{"formula": "substitutional Mo on the Al site near the interface of amorphous Al₂O₃ on monolayer MoS₂", "case": "distance to interface 1 = 5.0 Å, in a-Al₂O₃, O coordination number 4", "xc": "TASK", "remark": "one site in one model; one charge is only metastable; the glass itself may hold the carrier; includes a wider rearrangement of the stack; not converged with the cell's size; the same calculation in HSE06 missed its lab check", "ε(+3/+2) − E_VBM (monolayer MoS₂) [eV]": -0.05}
{"formula": "cubic La₂O₃", "case": "palladium at an interstitial site", "xc": "r²SCAN with HSE06 band edges", "remark": "a lower state may be missing; less sure for a partly filled d or f shell; r2SCAN misplaces the host's 4f levels; the host's gap may be too narrow", "E(0/2+) - E_VBM [eV]": 2.06, "E_CBM - E(0/2+) [eV]": 2.87}
{"formula": "gaseous Ga(O)Me", "case": "name: methyloxogallium", "xc": "binary-encounter-Bethe (BEB) theory on G0W0 levels//ωB97X-D3(BJ)", "remark": "not checked against measurements", "electron energy at the peak of the ionisation cross section [eV]": 81}
{"formula": "bare Ir(111) surface", "case": "ordered monolayer of the phosphonic acid C2H7O3P (R-PO(OH)2 → RPO3H* + ½ H2, R = ethyl), Γ = 5.24 molecules nm⁻², 1/cell", "xc": "rev-vdW-DF2", "remark": "not checked against measurements; a thicker slab probably binds a little more strongly", "reaction energy per molecule relative to the uncoated surface and gas-phase molecules (negative = favorable) [eV]": -1.34, "SAM formation energy per area vs the unfunctionalized surface and gas-phase precursor (favorable when negative) [eV/nm²]": -7.0}
{"formula": "the reaction Al(CH3)2Cl* → Al(CH3)Cl* + CH3* on Al-terminated D023-ZrAl3(110)", "xc": "harmonic transition-state theory on rev-vdW-DF2", "remark": "this method missed its lab check on barriers; no saddle, as the path falls straight to the products", "log10 of the forward rate constant in s⁻¹ at 200 °C": 13.0, "log10 of the forward rate constant in s⁻¹ at 300 °C": 13.1, "log10 of the forward rate constant in s⁻¹ at 400 °C": 13.1, "log10 of the reverse rate constant in s⁻¹ at 300 °C, per site at unit coverages": 11.6, "log10 of the reactive sticking coefficient at 300 °C": 0.0}
{"formula": "amorphous GeSe₂ network", "case": "reaction Ge-Se + HCl → Ge-Cl + H-Se of one molecule with one Ge-Se bond, at a typical Ge–Se–Ge linkage of 107°, breaking bond 2.35 Å, target Ge bonded to 4 Se, leaving Se to 2 Ge", "xc": "r²SCAN+rVV10", "remark": "this method missed its lab check on reaction energies; a learned potential made the glass", "G(products) − G(reactants) at 25 °C with each gas at 1 bar [eV]": 0.85, "G(products) − G(reactants) at 400 °C with each gas at 1 bar [eV]": 1.39, "G(products) − G(reactants) at 900 °C with each gas at 1 bar [eV]": 2.07}
{"formula": "GaSe-prototype AlSe (one layer) over a polar α-In₂Se₃-prototype Ga₂Se₃ monolayer", "case": "AlSe in the GaSe structure on the sixfold side of the polar layer, whose dipole points away from it, 1×1 on 1×1 cells, polar layer strained to fit", "xc": "rev-vdW-DF2 with spin-orbit coupling", "remark": "not checked against measurements", "energy of the top of the valence band measured from the vacuum level on the upper side, at 0.25 of the distance from Γ to K [eV]": -5.856, "share of the VBM partial charge density in layer 1 from the bottom [%]": 34, "share of the VBM partial charge density in layer 2 from the bottom [%]": 66, "vacuum-aligned CBM (top-side vacuum, 0.96 of the way from Γ to M) [eV]": -4.934, "projected weight of the lowest-energy conduction band state on layer 1 from the bottom [%]": 97, "projected weight of the lowest-energy conduction band state on layer 2 from the bottom [%]": 3}
{"formula": "clean MgO(100) surface", "case": "surface Mg atom (bonded to 5 O, and to O of the adsorbate; level with the adsorbate-free surface's top heavy atom; one of 2 alike) beside intact adsorbed CoCp(CO)2, adsorbed at an areal density of 0.71/nm²", "xc": "HSE06 ΔSCF on r²SCAN+rVV10 geometries", "remark": "its lab check passed, but had no case like this; its calibration, in a metal, may not carry over", "Mg 2p3/2 BE (vs. E_vac of the adsorbate-free surface, one-point calibration to experiment) [eV]": 53.84}
{"formula": "tetragonal (P42/nmc) HfO2 with Eu on 18.8% of the cation sites and compensating vacancies on 4.69% of the O sites", "case": "stress-free, one quasi-random Hf26Eu6O61 cell", "xc": "HSE06 on r²SCAN+rVV10 geometries", "remark": "the same calculation in r2SCAN+rVV10 missed its lab check; the polar phase is strongly distorted; a more distorted form of the stress-free polar phase is lower; the tetragonal cell is distorted, and is tetragonal only on average; nearer to cubic than to tetragonal", "relative energy (polar Pca2_1 phase = 0) [meV per formula unit]": -94.3}
{"formula": "W vacancy (V_W) close to the interface between amorphous HfO₂ and the underlying monolayer WSe₂", "case": "3.2 Å into monolayer WSe₂ from interface 1, site bonded to 6 Se", "xc": "HSE06+D3(BJ)", "remark": "one site in one model; a metastable level; the carrier is trapped on other atoms nearby; not converged with the cell's size; a broken-symmetry spin state; this method missed its lab check; includes rebonding", "vertical charge transition level (-3 → -4, at the charge--3 geometry) above the valence band edge of monolayer WSe₂ [eV]": 1.75, "E_relax after vertical transition (-3 → -4) [eV]": 0.85, "vertical charge transition level (-4 → -3, at the charge--4 geometry) above the valence band edge of monolayer WSe₂ [eV]": 1.13, "ΔQ = (Σ mi ΔR_i²)^½ between charge states -3 and -4 [amu^½ Å]": 11.4}
{"formula": "(101) surface of α-cristobalite SiO₂ with a single-silanol density of 4.9 nm⁻²", "case": "Fe atom (in C4FeO4; bonded to 4 C, and to O of the surface) of the adsorbed product of the step Fe(CO)5 → Fe(CO)4* + CO, adsorbed at an areal density of 0.61/nm²", "xc": "r²SCAN ΔSCF on r²SCAN+rVV10 geometries", "remark": "not checked against measurements; the product may have lower forms; less sure for a transition metal in a compound", "initial-state component of the Fe 2p3/2 binding energy shift with respect to Fe coordinated by 5 C atoms in gaseous Fe(CO)₅ [eV]": -0.92}
{"formula": "B3-type ZnS with Cd at 8.33% cation-site occupancy", "case": "stress-free, Zn₄₄Cd₄S₄₈ SQS supercell, one configuration", "xc": "r²SCAN+rVV10", "remark": "the same calculation in HSE06 missed its lab check", "calculated bandgap (counting any defect levels) [eV]": 2.55}
{"formula": "vacuum-separated HfO₂ (101) slab containing 5 cation planes and constructed from the tetragonal structure (space group P42/nmc)", "case": "indexed with a = 3.6 Å, b = 3.6 Å, c = 5.2 Å, coverage of 1 HF per 45 Å² on each surface", "xc": "PBEsol on r²SCAN+rVV10 geometries", "remark": "not checked against measurements; the bare film is only metastable", "mean HF uptake energy per molecule, relative to the adsorbate-free film (negative if downhill) [eV]": -2.265}
{"formula": "tantalum nitride (TaN)", "sg": "P6̄m2, No. 187", "case": "interstitial bromine diffusion, stable site: Br on an N site with the N kicked out, topmost saddle for [001] hopping, Br surrounded by 3 N and 6 Ta", "xc": "r²SCAN", "minimum Br-N distance [Å]": 2.12, "minimum Br-Ta distance [Å]": 2.34, "shortest distance from Br to any N site of the undistorted host lattice [Å]": 1.62, "Br jump distance [Å]": 1.25}
{"formula": "dissociation of adsorbed CH₂C(CH)O into adsorbed CH₂C(C)O and H on the Al/Ru-terminated RuAl(110) surface", "xc": "optB88-vdW//rev-vdW-DF2", "remark": "not checked against measurements", "energy of reaction with all species adsorbed separately [eV]": 0.05}
{"formula": "reaction NiCp(NO)* → Ni(cyclo[CCHCHCHCH])(NO)* + H* on Si-terminated NiSi2(111) precovered with 2.6 N(CH3)2 per nm²", "case": "simulation cell of 1.15 nm² in the surface plane", "xc": "harmonic transition-state theory on r²SCAN+rVV10//rev-vdW-DF2", "remark": "the same calculation in rev-vdW-DF2 missed its lab check on clean surfaces' barriers; the barrier may be too low, as DFT didn't follow the whole path; may be too fast, as any rise to the separated fragments isn't counted", "log10 of the forward rate constant in s⁻¹ at 200 °C": -1.3, "log10 of the forward rate constant in s⁻¹ at 300 °C": 1.1, "log10 of the forward rate constant in s⁻¹ at 400 °C": 2.8, "log₁₀ of the reaction probability per gas-surface collision at 300 °C, without blocking by the layer": -3.5}
{"formula": "Co_i in a-C:H with 36 at.% H", "case": "averaged over the lowest-energy site in each cell", "xc": "r²SCAN+rVV10 on r²SCAN geometries", "remark": "not checked against measurements; the glass is a bond-switching model; charge or spin leaves the guest in some cells", "E(0/1+) - E_VBM [eV]": 0.40, "E(1-/0) - E_VBM [eV]": 1.94}
{"formula": "the reaction Si2H6* → 2 SiH3* on Si-terminated NbSi2(10-12) precovered with 7.8 CH3O per nm²", "case": "1.53 nm² cell", "xc": "harmonic transition-state theory on r²SCAN+rVV10//rev-vdW-DF2", "remark": "the same calculation in rev-vdW-DF2 missed its lab check on clean surfaces' barriers; the surface itself rearranges; the barrier may be too low, as DFT didn't follow the whole path", "log₁₀ of the reaction probability per gas-surface collision at 300 °C, without blocking by the layer": -28.0}
{"formula": "indium gallium zinc oxide (InGaZnO₄)", "sg": "P2/m, No. 10", "case": "tungsten on the indium site neighboring a zinc antisite on the gallium site, Ga and Zn ordered in rows, charge 0, spin 1, on the In site with 6 O at a mean 2.19 Å, about Cs symmetry, nucleus: W with 6 O at 2.02 to 2.14 Å, part of the defect and with the most spin", "xc": "HSE06", "remark": "transition-metal guests' couplings missed their lab check; sensitive to the k-mesh; rough, as it's sensitive to the k-mesh; the orbital term is left out, and may be large; the isotropic part lacks core polarization; in a test radical the isotropic part was over 25% off the all-electron value", "anisotropic ¹⁸³W hyperfine coupling constant b (A∥ = a + 2b) [MHz]": 16.4}
{"formula": "a-InGaO (In:Ga = 1:5)", "case": "Ga atom (neighbours O at 1.81, 1.82, 1.86 and 1.92 Å; nearest metal Ga at 2.76 Å; 2.17 Å from the defect) at an O vacancy (charge +2; the missing O was bonded to 1 In and 2 Ga; nearest metals Ga at 2.2 Å, In at 2.3 Å, Ga at 2.7 Å, Ga at 2.9 Å and Ga at 3.3 Å)", "xc": "HSE06 on r²SCAN geometries", "remark": "such values missed their lab check; a learned potential made the glass; the sign means little, as η is near 1", "⁷¹Ga C_Q [MHz]": 22.1, "η (EFG)": 1}
{"formula": "SiH₂Cl₂(a) → SiH₂Cl(a) + Cl(a) on Si-terminated Mo₃Si(110) predosed to a coverage of 7.4 Br atoms/nm²", "case": "simulation cell of 1.35 nm² in the surface plane", "xc": "RPBE//rev-vdW-DF2", "reverse activation barrier from the separately adsorbed products [eV]": 0.92, "apparent activation energy relative to the gas-phase reactant [eV]": 3.56}
{"formula": "clean GaN(101̄0) surface", "case": "surface Ga atom (bonded to 3 N, and to W of the adsorbate; level with the adsorbate-free surface's top heavy atom) beside intact adsorbed W(CO)6, adsorbed at an areal density of 1.01/nm²", "xc": "HSE06 ΔSCF on r²SCAN+rVV10 geometries", "remark": "its lab check passed, but had no case like this; its calibration, in a metal, may not carry over; at best metastable, as a reacted form is lower", "Ga 2p3/2 BE (vs. E_vac of the adsorbate-free surface, one-point calibration to experiment) [eV]": 1122.55}
{"formula": "inward N diffusion step at the NiAl(110) surface terminated by Al and Ni", "case": "θ_N = 5.7 nm⁻² (4 atoms/cell), least-bound adatom, IS: lowest on-surface minimum, FS: lowest subsurface minimum at depth ≤ 2.15 Å, rest of the adlayer still adsorbed", "xc": "rev-vdW-DF2", "remark": "not checked against measurements", "effective barrier for the overall process, ZPE not included [eV]": 1.36, "ΔZPE‡ [eV]": -0.03, "rate prefactor ν at 300 °C [s⁻¹]": 7.7e+12}
{"formula": "germanium (100)-(2×1) surface passivated with one OH and one H per dimer, OH groups in a line on one side of the dimer row", "case": "reaction O-H* + AlMe3 → O-AlMe2* + CH4 (first ligand exchange), 1.28 nm² slab cell", "xc": "transition-state theory on HSE06-D3(BJ)//r²SCAN+rVV10", "remark": "r2SCAN+rVV10 missed its lab check on barriers", "log10 of the surface reaction rate constant in s⁻¹, starting from the adsorbed state, at 100 °C": 3.0, "log10 of the surface reaction rate constant in s⁻¹, starting from the adsorbed state, at 200 °C": 5.1, "log10 of the surface reaction rate constant in s⁻¹, starting from the adsorbed state, at 300 °C": 6.5, "log10 of the surface reaction rate constant in s⁻¹, starting from the adsorbed state, at 400 °C": 7.5}
{"formula": "a-GaZnO (Ga:Zn = 2:1)", "case": "Ga atom (bonded to 4 O at 1.83 to 1.89 Å) (the lower in coupling of 2 such), defect-free, melt-quenched sample 3", "xc": "HSE06 on r²SCAN geometries", "remark": "such values missed their lab check; a learned potential made the glass; the sign means little, as η is near 1", "⁷¹Ga C_Q [MHz]": -13.3}
{"formula": "O vacancy filled by one H in amorphous In-Ga-Zn oxide, In:Ga:Zn atomic ratio 3:1:1", "case": "21 electron-trapping sites sampled, Fermi level at the CBM", "xc": "HISS", "remark": "a learned potential made the glass; not checked against measurements", "percentage of sites with q = +1 as the lowest-energy charge state [%]": 100}
{"formula": "bare β-Ga2O3(010)", "case": "surface O atom (bonded to 2 Ga, and to Zn of the adsorbate; 0.1 Å below the adsorbate-free surface's top heavy atom) beside reacted ZnEt2 (split into C2H5Zn (on Ga and O) and C2H5 (on Ga)), coverage 0.73 per nm²", "xc": "HSE06 ΔSCF on r²SCAN+rVV10 geometries", "remark": "its lab check passed, but had no case like this; the surface is metastable, as it has a lower form; other products may be lower", "O 1s BE (vs. E_vac of the adsorbate-free surface, one-point calibration to experiment) [eV]": 536.43, "O 1s relative binding energy (substrate line set to zero) [eV]": 0.14}
{"formula": "In-Ga-Zn oxide (amorphous, 2:1:3 metal atomic ratio)", "case": "Zn atom (neighbours O at 2.01, 2.01 and 2.08 Å; H at 1.73 Å; nearest metal Zn at 3.05 Å; 1.73 Å from the defect) at an O vacancy holding one H (charge +1; as H on metal; the missing O was bonded to 2 In and 2 Zn; nearest metals Zn at 2.0 Å, In at 2.3 Å, In at 2.3 Å, Zn at 3.0 Å and Zn at 3.1 Å)", "xc": "HSE06 on r²SCAN geometries", "remark": "such values missed their lab check; a learned potential made the glass", "C_Q (e²qQ/h) of ⁶⁷Zn [MHz]": 16.4, "η (EFG)": 0.85}
{"formula": "otherwise H-saturated Si(110) surface", "case": "band of the Si-H stretch of SiH bonded to three Si (the lower in wavenumber of 2 such; one mode per cell) at the reacting site after the step H2O(g) → OH* + H* (at two bonded surface atoms (bare Si and bare Si)), lateral cell size 1.3 nm²", "xc": "r²SCAN+rVV10", "remark": "the product may have lower forms", "band position (harmonic approximation) [cm⁻¹]": 2095, "anharmonic vibrational frequency in the Morse approximation [cm⁻¹]": 2012, "harmonic wavenumber with deuterium substituted for hydrogen [cm⁻¹]": 1506}
{"formula": "polar orthorhombic (Pca21) ZrO2 with Tb on 12.5% of the cation sites and compensating vacancies on 3.12% of the O sites", "case": "stress-free, one quasi-random Zr28Tb4O62 cell, single domain, axis 1 the long one and 3 along the polarization as counted from fluorite", "xc": "LDA", "remark": "not checked against measurements; a more distorted form of the stress-free polar phase is lower", "piezoelectric tensor component d33 [pm/V]": -4.0, "piezoelectric tensor component d31 [pm/V]": 9.6, "piezoelectric tensor component d32 [pm/V]": -5.2, "piezoelectric tensor component d15 [pm/V]": 2.8, "piezoelectric tensor component d24 [pm/V]": 14.9, "effective piezoelectric coefficient d33,f of a clamped film along c [pm/V]": -2.61}
{"formula": "bare TiN(100)", "case": "surface Ti atom (bonded to 5 N, and to Al of the adsorbate; 0.1 Å below the adsorbate-free surface's top heavy atom) beside the adsorbed product of the step AlMe2Cl → AlMeCl* + Me*, coverage 0.86 per nm²", "xc": "r²SCAN+rVV10", "remark": "the program warned about the relaxation's electronic state; the product may have lower forms", "shortest Ti–N bond length [Å]": 2.02, "maximum bond distance r_max(Ti–N) [Å]": 2.26, "Ti(surface)-Al(adsorbate) bond distance [Å]": 2.61}
{"formula": "hafnium zirconium oxide (HfZrO₄)", "sg": "Pc, No. 7", "case": "tungsten on the hafnium site, polar orthorhombic phase, Hf and Zr in alternate (001) planes, charge -1, spin 3/2, about C1 symmetry, nucleus: Hf with 7 O at 2.04 to 2.24 Å, 3.42 Å from the atom with the most spin", "xc": "PBEsol on HSE06 geometries", "remark": "hardly checked against measurements for such a metal; the isotropic part lacks core polarization", "Hf-177 isotropic HFCC [MHz]": 5.47, "¹⁷⁷Hf anisotropic hyperfine parameter b (A∥ = a + 2b) [MHz]": 0.19}